DFT results

When Sc5GeSeS4 (C2/m, #12) (+3.6% (010) biaxial strain) is calculated with PBEsol, the density of states within about 0.4 eV of the Fermi level is 0.237 states/eV per atom, the energy relative to the unstrained cell is 27.72 meV/atom and the mean in-plane stress, positive in tension is 5.776 GPa.
We ran vdW-DF3-opt1 on Sc3MoN4 (P2/c, #13) and found that its density of states within about 0.4 eV of the Fermi level is 0.205 states/eV per atom.
We ran HSE06 on Sc2Cu2S5 (P42/m, #84) and found that its density of states within about 0.4 eV of the Fermi level is 0.233 states/eV per atom.
When Ti4Ta4TeSe3 (I4mm, #107) (lattice fixed to that of Hf4Ta4TeSe3) is calculated with BEEF-vdW, the density of states within about 0.4 eV of the Fermi level is 0.765 states/eV per atom.
We ran r2SCAN+rVV10 on C4N5Se3 (P-1, #2) (-1% (001) biaxial strain) (remark: doubtful: the average over energy may be far from the value at the Fermi level itself, and can even change the other way) and found that its density of states within about 0.4 eV of the Fermi level is 0.177 states/eV per atom.
We ran HSE12s on CrAsS2 (C2/m, #12) and found that its density of states within about 0.4 eV of the Fermi level is 0.158 states/eV per atom and its largest spin moment on one atom is 2.953 μB.
We ran WC on AgSbH6 (P4/mmm, #123) (ordered P4/mmm structure with 33% unlike-atom pairs) and found that its density of states within about 0.4 eV of the Fermi level is 0.146 states/eV per atom.
When orthorhombic MnCoSi (-1% uniaxial deformation along [010]) is calculated with PBEsol, the density of states within about 0.4 eV of the Fermi level is 0.738 states/eV per atom, the spin polarisation near the Fermi level is -18.12 %, the largest spin moment on one atom is 2.716 μB, the energy relative to the unstrained cell is 0.778 meV/atom and the uniaxial stress, positive in tension is -1.862 GPa. Experiment gives unstrained MnCoSi (TiNiSi type, Pnma) an ordered moment of 3 μB (for Mn, approximate).
We ran PBEsol on TaV2Mo3 (I4/mmm) and found that its density of states within about 0.4 eV of the Fermi level is 0.794 states/eV per atom, its shear modulus (Hill average) is 76.40 GPa, its Young's modulus (Hill average) is 207.4 GPa, its elastic constant C11 is 339.2 GPa, its elastic constant C12 is 221.1 GPa and its elastic constant C13 is 163.4 GPa.
When C3Te2 (Cmce) (at 2 GPa) is calculated with r2SCAN+D3(BJ), the density of states within about 0.4 eV of the Fermi level is 0.212 states/eV per atom.
We ran PBEsol on CaLa3Pd2Si2 (P1) and found that its density of states within about 0.4 eV of the Fermi level is 0.807 states/eV per atom.
When Ti2PtAl3 (P63/mmc, #194) (+3% (0001) biaxial strain) is calculated with WC, the density of states within about 0.4 eV of the Fermi level is 0.925 states/eV per atom, the spin polarisation near the Fermi level is -7.89 % and the largest spin moment on one atom is 0.463 μB.
When LaMnSiN (P4/nmm, #129) (non-spin-polarized) is calculated with r2SCAN, the density of states within about 0.4 eV of the Fermi level is 0.616 states/eV per atom and the energy relative to the ferromagnetic start is 492.7 meV per Mn atom.
We ran LDA on NbW3S5Te3 (P3m1, #156) (+3% (0001) biaxial strain) and found that its density of states within about 0.4 eV of the Fermi level is 0.261 states/eV per atom.
We ran PBEsol on Ta2Nb9 (C2/m, #12) (+3% uniaxial deformation along [001]) and found that its density of states within about 0.4 eV of the Fermi level is 1.384 states/eV per atom, its energy relative to the unstrained cell is 4.608 meV/atom and its uniaxial stress, positive in tension is 2.729 GPa.
We ran r2SCAN on PtF2 (Pa-3) and found that its density of states within about 0.4 eV of the Fermi level is 0.660 states/eV per atom.
We ran PBEsol on Nb2CoIrNi8 (P-4m2, #115) (+1.6% uniaxial deformation along [100]) and found that its density of states within about 0.4 eV of the Fermi level is 1.101 states/eV per atom, its spin polarisation near the Fermi level is -27.63 %, its largest spin moment on one atom is 1.458 μB, its energy relative to the unstrained cell is 2.780 meV/atom and its uniaxial stress, positive in tension is 4.876 GPa.
We ran r2SCAN on Fe7InCN (P42/mmc) and found that its density of states within about 0.4 eV of the Fermi level is 0.720 states/eV per atom, its spin polarisation near the Fermi level is -54.89 % and its largest spin moment on one atom is 3.159 μB.
When CdLa5S8 (I-4, #82) is calculated with LDA, the density of states within about 0.4 eV of the Fermi level is 0.337 states/eV per atom.
We ran r2SCAN on SnSi2O4 (Pmc21, #26) and found that its density of states within about 0.4 eV of the Fermi level is 0.114 states/eV per atom.
When Ge3Bi2Se6 (R3m, #160) is calculated with r2SCAN+rVV10, the density of states within about 0.4 eV of the Fermi level is 0.170 states/eV per atom.
When W2V2S5Te3 (P3m1, #156) is calculated with HSE06+D3(BJ), the density of states within about 0.4 eV of the Fermi level is 0.085 states/eV per atom, the spin polarisation near the Fermi level is 25.64 % and the largest spin moment on one atom is 1.189 μB.
When Nb3SnS5Se3 (P3m1, #156) is calculated with rMGGAC, the density of states within about 0.4 eV of the Fermi level is 0.489 states/eV per atom.
We ran r2SCAN+D3(BJ) on Ta5S8 (C2/m) (+2.4% biaxial strain in the (100) plane) and found that its density of states within about 0.4 eV of the Fermi level is 0.361 states/eV per atom, its energy relative to the unstrained cell is 16.29 meV/atom and its mean in-plane stress, positive in tension is 5.950 GPa.
We ran AM05 on Nb3TiSi2Sn2 (P-6m2, #187) and found that its density of states within about 0.4 eV of the Fermi level is 0.531 states/eV per atom.
We ran MS1 on In3NAs2 (P3m1) and found that its density of states within about 0.4 eV of the Fermi level is 0.112 states/eV per atom.
When Ni2In-type Mn2Sn (non-spin-polarized) is calculated with r2SCAN-L, the density of states within about 0.4 eV of the Fermi level is 2.229 states/eV per atom.
We ran r2SCAN+D3(BJ) on WMo2TiSe8 (P3m1, #156) (uniaxially strained by +3.6% along [11-20], zero transverse strain) and found that its density of states within about 0.4 eV of the Fermi level is 0.156 states/eV per atom, its energy relative to the unstrained cell is 13.44 meV/atom and its uniaxial stress, positive in tension is 5.513 GPa.
We ran r2SCAN on Hf2NbSnS8 (P2/m, #10) (+1% uniaxial deformation along [001]) and found that its density of states within about 0.4 eV of the Fermi level is 0.263 states/eV per atom.
When VMo2Si3C6 (P3m1) (+2% uniaxial strain along [1-100]) is calculated with PBEsol, the density of states within about 0.4 eV of the Fermi level is 0.312 states/eV per atom, the energy relative to the unstrained cell is 3.750 meV/atom and the uniaxial stress, positive in tension is 5.349 GPa.
We ran HSE06 on NbO2 (Pbca) and found that its density of states within about 0.4 eV of the Fermi level is 0.379 states/eV per atom and its energy relative to the I41/a structure is 138.5 meV/atom.
We ran LDA on La5Cd2Sn (I4/mcm, #140) (lattice fixed to that of La5Zn2Sn) and found that its density of states within about 0.4 eV of the Fermi level is 1.252 states/eV per atom.